crystal & theory & remark & result \\
\hline
β-Al$_{0.25}$In$_{0.25}$Ga$_{1.5}$O$_3$/β-Ga$_2$O$_3$ heterojunction, (010) orientation, at the in-plane lattice constant of β-Al$_{0.25}$In$_{0.25}$Ga$_{1.5}$O$_3$ & a dielectric-dependent hybrid with spin–orbit coupling & this method failed a lab check: barrier for holes & valence band step from β-Ga$_2$O$_3$ to β-Al$_{0.25}$In$_{0.25}$Ga$_{1.5}$O$_3$ 0.00445 eV \\
Ge/Al$_{0.3125}$Ga$_{0.6875}$As$_{0.4375}$P$_{0.5625}$ heterojunction, (110) orientation, at the in-plane lattice constant of GaAs & HSE06 with spin–orbit coupling & - & valence band step from Al$_{0.3125}$Ga$_{0.6875}$As$_{0.4375}$P$_{0.5625}$ to Ge 0.957 eV; computed band gap E$_g$ of Ge 0.711 eV; computed band gap E$_g$ of Al$_{0.3125}$Ga$_{0.6875}$As$_{0.4375}$P$_{0.5625}$ 1.94 eV \\